DFT results

HfTeSe₄ (P2/m) by optB86b-vdW => density 6.48 g/cm^3, formation energy with respect to competing phases 40 meV atom⁻¹
Mo₂Nb₃Ta₂ (I4/mmm) by r²SCAN => bulk modulus K 207 GPa
Mg₆Ba₂Ge₃ (P6̄2m) by r²SCAN => bulk modulus K 42 GPa
2H-SiC (P6₃mc), Cuᵢ by the study of a defect (r2SCAN, against HSE06's band edges, with one trapped carrier's self-interaction removed) => ΔHf of the defect at EF = E_VBM + Eg/2 in its most favorable growth limit 5.22 eV, Cu_i formation energy (EF at midgap, elemental Cu reference) 5.22 eV
Al₁₈Ni₉Mn₈Cr (C2/m), (010) surface plane by r²SCAN => surface energy σ 1.76 J m-2
NdNi2Al3 (P6/mmm) by r²SCAN => shear modulus μ 73 GPa, Young's modulus 181 GPa
Zn₂Ca₃Ge₃ (Cmcm), (130) surface plane by r²SCAN => vacuum work function 3.55 eV
Tl2Cu2Zr3S8 (C2/m) by r²SCAN => bulk modulus K 37 GPa
kutnahorite (CaMnC₂O₆) by r²SCAN => cell volume per atom 11.2 Å³ per atom
LaGeSe₃ (P2₁/c) by r2SCAN+rVV10 => cell volume per atom 26.6 Å³ per atom
Al₂Mo (P6₂22) by r²SCAN => calculated band gap Eg 0.00 eV [expt.: Al2Mo (phase not stated): band gap 0 eV (metallic, no gap)]
Mg2InTaO6 (R3) by r²SCAN => shear modulus μ 86 GPa, Young's modulus 222 GPa